{"compound": "Ta(CH3)3Cl2_ads → Ta(CH3)3Cl_ads + Cl_ads on silicon-terminated TaSi2(10-12)", "method": "rev-vdW-DF2", "transition-state Ta–Cl bond length for the bond being broken [Å]": 3.19, "magnitude of the TS imaginary frequency with the slab atoms held fixed [cm^-1]": 119, "net Bader charge of the adsorbate at the transition state [e]": -1.16, "ZPE correction to Ea,fwd [eV]": -0.02}
{"compound": "conversion of adsorbed TaCl5 and adsorbed AlH3 into adsorbed AlH3Cl and adsorbed TaCl4 on Al-terminated Al3Ta(110)", "method": "rev-vdW-DF2", "transition-state Ta–Cl bond length for the bond being broken [Å]": 3.27, "Cl–Al distance in the transition state, forming bond [Å]": 2.68, "magnitude of the TS imaginary frequency with the slab atoms held fixed [cm^-1]": 77, "net Bader charge of the adsorbate at the transition state [e]": -2.78, "ZPE correction to Ea,fwd [eV]": -0.01}
{"compound": "decomposition of adsorbed Ta(NH)Cl5 to adsorbed Ta(NH)Cl4 and adsorbed Cl on the nitrogen-terminated (10-11) face of ε-TaN", "method": "rev-vdW-DF2", "transition-state Ta–Cl bond length for the bond being broken [Å]": 3.00, "magnitude of the TS imaginary frequency with the slab atoms held fixed [cm^-1]": 72, "net Bader charge of the adsorbate at the transition state [e]": -1.73, "ZPE correction to Ea,fwd [eV]": 0.00}